{"compound": "reconstructed amorphous SiO₂ with F", "system": "one impact of a neutral 5 eV F atom, incident along the normal, on a line that passes 0.56 Å from F 1.4 Å below the top and 0.92 Å from Si 2.3 Å below the top, slab at 0 K, depths below the host's highest atom, negative above it", "method": "r2SCAN molecular dynamics", "remark": "one trajectory, not a mean; a learned potential made the glass", "instantaneous projectile kinetic energy (t = 1.3 fs) [eV]": 5.02, "instantaneous projectile kinetic energy (t = 10.1 fs) [eV]": 5.05, "instantaneous projectile kinetic energy (t = 19 fs) [eV]": 4.01, "instantaneous projectile kinetic energy (t = 23.7 fs) [eV]": 1.99, "instantaneous projectile kinetic energy (t = 37.5 fs) [eV]": 0.68, "instantaneous projectile kinetic energy (t = 58.8 fs) [eV]": 0.93}
{"compound": "a-InGaZnO (In:Ga:Zn = 1:2:1)", "system": "O atom (bonded to 1 In and 2 Ga; 2.70 Å from the defect) at an O vacancy holding two H (charge 0; as two H on metals; the missing O was bonded to 2 Ga and 1 Zn; nearest metals Zn at 1.7 Å, Ga at 1.9 Å, Ga at 2.1 Å, Ga at 3.1 Å and Zn at 3.3 Å)", "method": "r²SCAN", "remark": "such values missed their lab check; a learned potential made the glass", "electric quadrupole coupling constant C_Q of the O-17 nucleus [MHz]": 5.63, "asymmetry ηQ of the quadrupole coupling tensor": 0.49}
{"compound": "surface reaction CH₂CH_ads → CH₂C_ads + H_ads on single-crystal Ir(100)", "method": "r2SCAN+rVV10//rev-vdW-DF2", "remark": "the same calculation in rev-vdW-DF2 missed its lab check", "activation barrier relative to the adsorbed reactant [eV]": 0.80}
{"compound": "amorphous gallium-zinc oxide (5:1 Ga:Zn)", "system": "O atom (bonded to 3 Ga and 1 Zn at 1.94 to 2.04 Å), defect-free, quenched sample 8", "method": "HSE06 on r2SCAN geometries", "remark": "such values missed their lab check; a learned potential made the glass", "electric quadrupole coupling constant C_Q of the O-17 nucleus [MHz]": 1.72}
{"compound": "AlH(CH₃)₂ on γ-TiAl(110), Al-terminated, precovered with I (7.3 nm⁻²)", "system": "1.37 nm² cell", "method": "RPBE//rev-vdW-DF2", "remark": "the layer has a lower arrangement that the search missed; the search may have missed a lower arrangement of the layer; may include a further rebuilding of the surface; a rough estimate, and no saddle; the path's top lies elsewhere", "ΔE_pen of the molecule through the layer, relative to the free gas-phase molecule [eV]": 1.99}
{"compound": "A-La₂O₃", "system": "Ge atom occupying a La lattice site next to a Hf atom occupying a La lattice site, charge +2, atom: Ge with 4 O at 1.76 to 1.81 Å, part of the defect", "method": "r²SCAN", "ground-state Bader charge of Ge [e]": 2.38}
{"compound": "single gold adatom on Au(111) under a 3% biaxial tensile strain", "method": "transition-state theory on r2SCAN+rVV10", "remark": "not checked against measurements", "site-to-site jump frequency per path along the easiest direction at 25 °C [s⁻¹]": 2e+09, "site-to-site jump frequency per path along the easiest direction at 100 °C [s⁻¹]": 7.7e+09, "site-to-site jump frequency per path along the easiest direction at 250 °C [s⁻¹]": 3.6e+10}
{"compound": "reaction Co(acac)2(g) + 2 SiH3N(CH3)2(g) → CoSi2(s) + 6/5 CH2CCCCH2(g) + 2 CH3NCH2(g) + 4 CO(g) + 43/5 H2(g)", "system": "acac: acetylacetonate", "method": "optB88-vdW//rev-vdW-DF2", "remark": "this method missed its lab check, putting depositions too far uphill", "electronic energy of reaction [eV]": 11.87, "free energy change of the reaction at 200 °C, 1 bar of each gas [eV]": 1.58, "free energy change of the reaction at 300 °C, 1 bar of each gas [eV]": -0.18, "free energy change of the reaction at 400 °C, 1 bar of each gas [eV]": -1.95}